Calculated properties

When the second transition state in the aqueous cleavage of the Ge-Ge bond of Ge(GeH3)(OH)F-GeH3 (a cluster model of germanium) by water (3 further explicit waters, in pure water, associative path; at this point: Ge-Ge breaks) is calculated with B3LYP-D4/C-PCM, the Ge–Ge distance to the leaving group is 3.645 Å and the magnitude of the imaginary vibrational frequency is 30 cm-1.

We ran B3LYP-D4/C-PCM on the first transition state in the aqueous cleavage of the Ge-Ge bond of Ge(OH)F2-GeH3 (a cluster model of germanium) by water (3 further explicit waters, in pure water, associative path; at this point: Ge-O forms and H transfer) and found that its Ge–Ge distance to the leaving group is 2.437 Å, its magnitude of the imaginary vibrational frequency is 79 cm-1, its length of the partially formed Ge-O bond is 2.099 Å and its entering group–reaction centre–leaving group angle is 99 deg.